Simulation summary

As₂Te₂S (C2/m, monoclinic)
functional: MGGAC
electron band mass: 0.28 m0

BaCuTeO₆ (P312, trigonal), (112̄0) slab, 5.1 Å slab
functional: SG4
electronic density of states near the Fermi level (within about 0.2 eV): 1.187 states/eV per atom

niobium nickel boride NbNiB₂ (Pnma, orthorhombic), (001) slab, 4.1 Å slab
functional: vdW-DF3-opt2
remark: doubtful: it includes the strain energy of another functional's geometry
γ_surf: 3.23 J/m2

WReSn intermetallic (I4/mmm, tetragonal)
functional: HSE06
computed VBM–CBM gap: 0.00 eV

ytterbium zinc arsenide YbZn₂As₂ (P3̄m1, trigonal), (112̄0) slab, 6.2 Å slab
functional: HISS
remark: doubtful: it includes the strain energy of another functional's geometry
γ_surf: 0.81 J/m2

MgZn2S3 (Cmc21)
functional: MACE-MPA-0 (machine-learned potential)
bulk modulus B0: 65 GPa

CdS (cadmium(II) sulfide) (P4₂/mnm, tetragonal), (101) slab, 10.7 Å slab
functional: HSE06
IP: 6.58 eV
experimental value: CdS (phase not stated): ionisation energy = 7.26 eV (photothreshold)

Mg₂Y₃Sc intermetallic (P4/mmm, tetragonal), Y_Sc[0] defect, supercell size: 54 atoms
functional: r2SCAN
maximum host-atom displacement Δr_max: 0.194 angstrom

Sr₂Ta₂O₇ (strontium pyrotantalate) (C2/m, monoclinic)
functional: HSE06
a-axis length: 6.792 angstrom
b: 10.38 angstrom
unit cell dimension c: 5.709 angstrom
density ρ: 5.474 g/cm³
mean NN distance: 1.970 angstrom
β angle of the conventional unit cell: 101.8 °

platinum lead silicide Pt₅PbSi (P4/mmm, tetragonal), Ga_Si defect, 1 out of 4
functional: optPBE-vdW
electronic density of states near the Fermi level (within about 0.4 eV): 0.333 states/eV per atom

CsGaSe2 (C2/c), Cl substituting for Se, 1 in 16
functional: sX-LDA
computed maximum gap around the Fermi energy: 1.320 eV
computed ε(lowest unoccupied) − ε(highest occupied): 1.026 eV
total magnetization of the cell: 1 μB
max. atomic spin moment ms: 0.276 μB

hafnium titanium silicide HfTiSi (Pnma, orthorhombic), (010) slab, 5.5 Å slab
functional: PBEsol
WF: 3.59 eV